Relaxed structures from a DFT study of Mg at the (10-13)[1-210] symmetric tilt grain boundary in hcp Ru

They can include metastable forms and reference structures, such as a clean host or a free molecule. Learned potentials proposed many of the starting structures, and made any amorphous part.

A slab (MgRu131), relaxed in r2SCAN with the first 18 atoms held:
132
Lattice="8.1123 0 0 4.0562 8.2173 0 0 0 38.53" pbc="T T F"
Ru 3.381 5.483 18.54
Ru 6.085 5.483 18.54
Ru 8.789 5.483 18.54
Ru 2.029 1.065 18.611
Ru 4.733 1.065 18.611
Ru 7.437 1.065 18.611
Ru 2.029 3.547 19.868
Ru 4.733 3.547 19.868
Ru 7.437 3.547 19.868
Ru 4.733 7.319 19.875
Ru 7.437 7.319 19.875
Ru 10.141 7.319 19.875
Ru 2.029 1.07 21.126
Ru 4.733 1.07 21.126
Ru 7.437 1.07 21.126
Ru 3.381 5.483 21.204
Ru 6.085 5.483 21.204
Ru 8.789 5.483 21.204
Mg 7.434 4.658 6.28
Ru 2.021 0.882 6.472
Ru 4.741 0.881 6.473
Ru 7.437 0.891 6.509
Ru 4.668 4.675 6.713
Ru 10.201 4.676 6.713
Ru 4.734 7.148 7.526
Ru 10.135 7.147 7.527
Ru 7.436 7.208 7.591
Ru 3.38 2.706 7.732
Ru 6.077 2.691 7.743
Ru 8.793 2.692 7.743
Ru 3.379 5.128 8.842
Ru 6.111 5.13 8.789
Ru 8.76 5.13 8.789
Ru 7.436 0.633 8.987
Ru 2.009 0.674 8.97
Ru 4.75 0.673 8.969
Ru 2.022 3.121 10.001
Ru 4.736 3.121 10.001
Ru 7.435 3.118 9.98
Ru 4.739 6.894 10.198
Ru 7.435 6.885 10.177
Ru 10.132 6.893 10.198
Ru 0.674 1.107 11.202
Ru 3.38 1.117 11.203
Ru 6.085 1.106 11.202
Ru 3.379 4.868 11.413
Ru 6.089 4.88 11.411
Ru 8.782 4.88 11.411
Ru 6.086 7.319 12.408
Ru 8.786 7.319 12.408
Ru 11.492 7.314 12.413
Ru 2.025 2.889 12.636
Ru 4.733 2.889 12.636
Ru 7.435 2.888 12.629
Ru 7.436 5.33 13.638
Ru 4.733 5.335 13.651
Ru 10.14 5.335 13.651
Ru 0.675 0.888 13.836
Ru 3.38 0.882 13.82
Ru 6.084 0.889 13.836
Ru 3.38 3.338 14.873
Ru 6.084 3.332 14.867
Ru 8.788 3.332 14.866
Ru 11.491 7.102 15.048
Ru 6.084 7.104 15.052
Ru 8.786 7.103 15.051
Ru 2.029 1.339 16.026
Ru 4.732 1.339 16.026
Ru 7.436 1.336 16.025
Ru 4.733 5.096 16.297
Ru 7.436 5.095 16.294
Ru 10.139 5.096 16.297
Ru 4.732 7.535 17.251
Ru 7.437 7.535 17.251
Ru 10.141 7.535 17.251
Ru 3.379 3.077 17.542
Ru 6.084 3.08 17.548
Ru 8.787 3.08 17.548
Ru 3.379 3.079 22.198
Ru 6.083 3.08 22.198
Ru 8.788 3.08 22.198
Ru 4.733 7.539 22.492
Ru 7.437 7.539 22.492
Ru 10.141 7.539 22.493
Ru 4.733 5.105 23.445
Ru 7.437 5.104 23.445
Ru 10.141 5.104 23.445
Ru 2.029 1.347 23.711
Ru 4.733 1.347 23.711
Ru 7.437 1.347 23.711
Ru 6.085 7.111 24.688
Ru 8.789 7.111 24.688
Ru 11.493 7.11 24.688
Ru 3.381 3.346 24.869
Ru 6.085 3.346 24.869
Ru 8.79 3.346 24.869
Ru 0.676 0.89 25.909
Ru 3.38 0.89 25.909
Ru 6.084 0.89 25.909
Ru 4.733 5.325 26.107
Ru 7.437 5.325 26.107
Ru 10.141 5.325 26.107
Ru 2.029 2.883 27.115
Ru 4.733 2.883 27.115
Ru 7.437 2.883 27.115
Ru 6.086 7.333 27.326
Ru 8.79 7.333 27.326
Ru 11.494 7.333 27.326
Ru 3.381 4.899 28.337
Ru 6.085 4.899 28.336
Ru 8.79 4.899 28.336
Ru 0.677 1.122 28.539
Ru 3.381 1.121 28.539
Ru 6.085 1.122 28.539
Ru 4.733 6.874 29.542
Ru 7.438 6.873 29.542
Ru 10.142 6.874 29.542
Ru 2.029 3.129 29.728
Ru 4.734 3.129 29.728
Ru 7.438 3.129 29.728
Ru 2.03 0.728 30.812
Ru 4.735 0.727 30.812
Ru 7.439 0.727 30.812
Ru 3.381 5.177 30.997
Ru 6.085 5.177 30.997
Ru 8.789 5.178 30.997
Ru 3.381 2.687 31.823
Ru 6.085 2.687 31.823
Ru 8.789 2.686 31.823
Ru 4.735 7.117 32.035
Ru 7.439 7.117 32.035
Ru 10.143 7.117 32.035

A slab (MgRu132), relaxed in r2SCAN with the first 18 atoms held:
133
Lattice="8.1123 0 0 4.0562 8.2173 0 0 0 38.53" pbc="T T F"
Ru 3.381 5.483 18.54
Ru 6.085 5.483 18.54
Ru 8.789 5.483 18.54
Ru 2.029 1.065 18.611
Ru 4.733 1.065 18.611
Ru 7.437 1.065 18.611
Ru 2.029 3.547 19.868
Ru 4.733 3.547 19.868
Ru 7.437 3.547 19.868
Ru 4.733 7.319 19.875
Ru 7.437 7.319 19.875
Ru 10.141 7.319 19.875
Ru 2.029 1.07 21.126
Ru 4.733 1.07 21.126
Ru 7.437 1.07 21.126
Ru 3.381 5.483 21.204
Ru 6.085 5.483 21.204
Ru 8.789 5.483 21.204
Mg 8.767 6.635 5.242
Ru 2.027 0.901 6.479
Ru 4.726 0.919 6.475
Ru 7.424 0.899 6.479
Ru 7.43 4.647 6.684
Ru 10.13 4.647 6.683
Ru 4.724 4.667 6.695
Ru 4.723 7.175 7.537
Ru 10.153 7.171 7.549
Ru 7.406 7.172 7.551
Ru 3.374 2.724 7.727
Ru 6.076 2.723 7.729
Ru 8.781 2.707 7.706
Ru 3.371 5.129 8.79
Ru 6.077 5.129 8.79
Ru 8.78 5.12 8.776
Ru 2.017 0.663 8.984
Ru 4.724 0.657 8.976
Ru 7.432 0.663 8.983
Ru 2.022 3.122 9.991
Ru 4.724 3.119 9.997
Ru 7.426 3.121 9.991
Ru 4.725 6.906 10.197
Ru 7.426 6.895 10.197
Ru 10.135 6.895 10.195
Ru 0.669 1.119 11.206
Ru 3.375 1.118 11.203
Ru 6.076 1.118 11.203
Ru 3.371 4.879 11.404
Ru 6.078 4.88 11.403
Ru 8.781 4.876 11.398
Ru 6.078 7.318 12.408
Ru 8.782 7.318 12.408
Ru 11.486 7.318 12.408
Ru 2.022 2.891 12.63
Ru 4.726 2.889 12.63
Ru 7.429 2.891 12.63
Ru 4.727 5.338 13.649
Ru 7.432 5.339 13.647
Ru 10.135 5.338 13.647
Ru 0.671 0.894 13.836
Ru 3.376 0.893 13.836
Ru 6.079 0.893 13.836
Ru 3.376 3.336 14.869
Ru 6.082 3.336 14.869
Ru 8.785 3.335 14.868
Ru 6.079 7.103 15.047
Ru 8.784 7.104 15.046
Ru 11.488 7.103 15.047
Ru 2.025 1.337 16.025
Ru 4.729 1.337 16.025
Ru 7.434 1.337 16.024
Ru 4.729 5.095 16.296
Ru 7.434 5.096 16.296
Ru 10.138 5.096 16.296
Ru 4.731 7.536 17.251
Ru 7.435 7.536 17.25
Ru 10.139 7.536 17.25
Ru 3.377 3.081 17.548
Ru 6.082 3.081 17.548
Ru 8.786 3.082 17.549
Ru 3.379 3.08 22.199
Ru 6.083 3.08 22.199
Ru 8.787 3.079 22.199
Ru 4.733 7.539 22.492
Ru 7.437 7.539 22.492
Ru 10.141 7.539 22.492
Ru 4.732 5.106 23.445
Ru 7.437 5.106 23.445
Ru 10.141 5.106 23.445
Ru 2.028 1.348 23.71
Ru 4.732 1.348 23.71
Ru 7.437 1.348 23.71
Ru 6.085 7.112 24.688
Ru 8.789 7.112 24.688
Ru 11.493 7.112 24.688
Ru 3.381 3.347 24.869
Ru 6.085 3.347 24.869
Ru 8.789 3.348 24.869
Ru 0.676 0.892 25.908
Ru 3.38 0.892 25.908
Ru 6.084 0.892 25.908
Ru 4.733 5.327 26.106
Ru 7.437 5.327 26.107
Ru 10.141 5.327 26.106
Ru 2.028 2.885 27.115
Ru 4.732 2.885 27.115
Ru 7.436 2.885 27.115
Ru 6.085 7.335 27.326
Ru 8.789 7.335 27.326
Ru 11.493 7.335 27.326
Ru 3.381 4.901 28.336
Ru 6.085 4.901 28.336
Ru 8.789 4.901 28.336
Ru 0.676 1.124 28.539
Ru 3.38 1.124 28.539
Ru 6.084 1.124 28.539
Ru 4.733 6.876 29.542
Ru 7.437 6.876 29.542
Ru 10.141 6.876 29.542
Ru 2.029 3.131 29.727
Ru 4.733 3.132 29.727
Ru 7.437 3.131 29.727
Ru 2.03 0.73 30.811
Ru 4.734 0.73 30.811
Ru 7.438 0.73 30.811
Ru 3.381 5.18 30.996
Ru 6.085 5.18 30.996
Ru 8.789 5.18 30.996
Ru 3.38 2.689 31.823
Ru 6.084 2.689 31.823
Ru 8.789 2.689 31.823
Ru 4.734 7.12 32.035
Ru 7.438 7.12 32.035
Ru 10.142 7.12 32.035

A slab (MgRu131), relaxed in r2SCAN with the first 18 atoms held:
132
Lattice="8.1123 0 0 4.0562 8.2173 0 0 0 38.53" pbc="T T F"
Ru 3.381 5.483 18.54
Ru 6.085 5.483 18.54
Ru 8.789 5.483 18.54
Ru 2.029 1.065 18.611
Ru 4.733 1.065 18.611
Ru 7.437 1.065 18.611
Ru 2.029 3.547 19.868
Ru 4.733 3.547 19.868
Ru 7.437 3.547 19.868
Ru 4.733 7.319 19.875
Ru 7.437 7.319 19.875
Ru 10.141 7.319 19.875
Ru 2.029 1.07 21.126
Ru 4.733 1.07 21.126
Ru 7.437 1.07 21.126
Ru 3.381 5.483 21.204
Ru 6.085 5.483 21.204
Ru 8.789 5.483 21.204
Ru 2.032 0.895 6.492
Ru 4.737 0.895 6.492
Ru 7.44 0.895 6.492
Ru 4.734 4.678 6.701
Ru 7.438 4.679 6.701
Ru 10.142 4.679 6.701
Ru 4.735 7.171 7.527
Ru 7.439 7.172 7.526
Ru 10.143 7.171 7.527
Ru 3.384 2.721 7.714
Ru 6.088 2.722 7.714
Ru 8.792 2.722 7.714
Ru 3.383 5.124 8.793
Ru 6.087 5.124 8.793
Ru 8.791 5.124 8.793
Ru 2.03 0.652 8.985
Ru 4.735 0.652 8.985
Ru 7.439 0.652 8.985
Ru 2.03 3.12 9.993
Ru 4.734 3.12 9.993
Ru 7.438 3.12 9.993
Ru 4.734 6.898 10.19
Ru 7.439 6.898 10.189
Ru 10.143 6.898 10.19
Ru 0.678 1.118 11.206
Ru 3.382 1.118 11.206
Ru 6.086 1.118 11.206
Ru 3.382 4.874 11.406
Ru 6.086 4.875 11.406
Ru 8.79 4.875 11.406
Ru 6.086 7.314 12.405
Ru 8.79 7.314 12.405
Ru 11.494 7.314 12.405
Ru 2.029 2.89 12.631
Ru 4.733 2.89 12.631
Ru 7.437 2.89 12.631
Ru 4.734 5.337 13.649
Ru 7.438 5.337 13.649
Ru 10.142 5.337 13.649
Ru 0.678 0.89 13.834
Ru 3.382 0.89 13.834
Ru 6.086 0.89 13.834
Ru 3.382 3.334 14.868
Ru 6.086 3.334 14.868
Ru 8.79 3.334 14.869
Ru 6.085 7.103 15.046
Ru 8.789 7.102 15.046
Ru 11.493 7.103 15.046
Ru 2.03 1.336 16.025
Ru 4.734 1.336 16.025
Ru 7.438 1.337 16.024
Ru 4.733 5.094 16.297
Ru 7.437 5.094 16.297
Ru 10.141 5.094 16.297
Ru 4.733 7.535 17.25
Ru 7.437 7.535 17.25
Ru 10.141 7.535 17.25
Ru 3.38 3.081 17.549
Ru 6.084 3.081 17.549
Ru 8.788 3.081 17.549
Ru 3.38 3.081 22.193
Ru 6.084 3.078 22.199
Ru 8.787 3.078 22.199
Ru 4.733 7.539 22.493
Ru 7.437 7.538 22.492
Ru 10.141 7.54 22.493
Ru 4.732 5.104 23.442
Ru 7.437 5.104 23.444
Ru 10.142 5.104 23.441
Ru 2.029 1.349 23.708
Ru 4.733 1.349 23.709
Ru 7.437 1.345 23.714
Ru 6.087 7.111 24.685
Ru 8.787 7.111 24.685
Ru 11.493 7.11 24.69
Ru 3.381 3.34 24.876
Ru 6.085 3.345 24.866
Ru 8.79 3.345 24.866
Ru 0.678 0.879 25.916
Ru 3.381 0.894 25.909
Ru 6.084 0.88 25.916
Ru 4.736 5.327 26.101
Ru 7.437 5.324 26.105
Ru 10.139 5.327 26.101
Ru 2.029 2.885 27.117
Ru 4.732 2.885 27.118
Ru 7.437 2.88 27.109
Ru 6.088 7.33 27.327
Ru 8.788 7.331 27.327
Ru 11.494 7.325 27.329
Ru 3.382 4.89 28.334
Ru 6.09 4.9 28.335
Ru 8.785 4.9 28.335
Ru 0.675 1.117 28.532
Ru 3.381 1.113 28.545
Ru 6.088 1.117 28.533
Ru 4.747 6.868 29.534
Ru 10.129 6.867 29.534
Ru 7.438 6.913 29.566
Ru 2.015 3.142 29.735
Ru 4.748 3.143 29.736
Ru 7.437 3.129 29.733
Ru 2.042 0.739 30.766
Ru 4.724 0.739 30.766
Ru 7.439 0.738 30.805
Ru 6.074 5.124 30.951
Ru 8.802 5.125 30.951
Ru 3.382 5.158 30.982
Ru 3.381 2.673 31.818
Ru 6.092 2.669 31.845
Ru 8.784 2.67 31.845
Ru 4.656 7.119 32.014
Ru 10.22 7.12 32.013
Mg 7.438 7.129 32.451
